{"formula": "Ti2TaRh3", "sg": "P4/mmm", "xc": "SevenNet-l3i5 (machine-learned potential)", "bulk modulus [GPa]": 154}
{"formula": "HgPbS2", "sg": "P-4m2, No. 115", "case": "P = 1 GPa", "xc": "PBE0+SOC", "remark": "without LO-TO splitting", "highest zone-center phonon frequency [cm⁻¹]": 266}
{"formula": "Y2AuPd", "sg": "Fm-3m", "xc": "r²SCAN", "density of states within about 0.2 eV of the Fermi level [states/eV per atom]": 0.643, "mean Fermi velocity [10⁵ m/s]": 6.101, "Drude plasma energy (mean over directions) [eV]": 6.092, "resistivity times mean free path, ρλ (mean over directions) [10⁻¹⁶ Ω m²]": 9.344}
{"formula": "CoV2", "sg": "I4/mcm, No. 140", "xc": "r²SCAN", "density [g/cm³]": 7.181, "mean distance to the nearest neighbour [Å]": 2.401, "lattice constant a [Å]": 5.625, "lattice constant c [Å]": 4.701, "mean distance from the V site to its 15 nearest neighbours [Å]": 2.768}
{"formula": "Mg4AuGa", "sg": "I422", "case": "on the lattice of Mg4CuGa", "xc": "HSE", "density of states within about 0.2 eV of the Fermi level [states/eV per atom]": 0.327}
{"formula": "CsKLi4Rb2Te4", "sg": "I4mm, No. 107", "xc": "r²SCAN", "remark": "doubtful", "hole mass (harmonic mean over directions) [m_e]": 0.864}
{"formula": "AsSc2Te", "sg": "R3m, No. 160", "xc": "r²SCAN", "resistivity from phonons at 300 K (in the basal plane) [μΩ cm]": 29.95, "resistivity from phonons at 300 K (along c) [μΩ cm]": 176.9, "electron-phonon coupling constant λ": 0.279, "electrons' mean free path at 300 K [nm]": 5.251}
{"formula": "CaS2Y", "sg": "P4/mmm, No. 123", "xc": "PET-OMAD-S (machine-learned potential)", "shear modulus (Hill average) [GPa]": 43.30, "Young's modulus (Hill average) [GPa]": 109.7, "elastic constant C11 [GPa]": 129.8, "elastic constant C12 [GPa]": 84.51, "elastic constant C13 [GPa]": 21.72, "elastic constant C33 [GPa]": 191.0}
{"formula": "Hf2TiNi", "sg": "P4mm", "xc": "GGA-PBEsol", "resistivity times mean free path, ρλ (mean over directions) [10⁻¹⁶ Ω m²]": 11.17, "resistivity times mean free path, ρλ (in the basal plane) [10⁻¹⁶ Ω m²]": 11.16, "resistivity times mean free path, ρλ (along c) [10⁻¹⁶ Ω m²]": 11.20, "Poisson's ratio (Hill average)": 0.320, "longitudinal speed of sound in a polycrystal [km/s]": 4.276, "transverse speed of sound in a polycrystal [km/s]": 2.198}
{"formula": "AuPd", "sg": "Pmma, No. 51", "xc": "DFT-LDA", "density of states within about 0.2 eV of the Fermi level [states/eV per atom]": 0.722, "mean Fermi velocity [10⁵ m/s]": 3.997}
{"formula": "Co2Cr", "sg": "P63/mmc, No. 194", "xc": "DFT-LDA", "volume [Å³ per atom]": 10.0}
{"formula": "ZrMoS4", "sg": "Pm", "xc": "HSE06+D3(BJ)", "formation energy [eV per atom]": -1.22}
{"formula": "In2N3Sc", "sg": "Cmc21, No. 36", "case": "lattice fixed to that of ScGa2N3", "xc": "DD-r2SCANH", "calculated smallest direct gap [eV]": 2.963}
{"formula": "AgCu5Pt2", "sg": "I4/mmm, No. 139", "xc": "HSE", "density of states within about 0.4 eV of the Fermi level [states/eV per atom]": 0.236, "highest zone-centre vibration of the computed cell [cm⁻¹]": 238.9}
{"formula": "Mo2TiSi3", "sg": "Amm2", "case": "-0.75% uniaxial strain along [010]", "xc": "MACE-MPA-0 (machine-learned potential)", "remark": "without LO-TO splitting", "highest zone-center phonon frequency [cm⁻¹]": 365}
{"formula": "AlGaGe2Nb3Ta5", "sg": "P1, No. 1", "xc": "PET-MAD-S 1.6 (machine-learned potential)", "bulk modulus [GPa]": 175}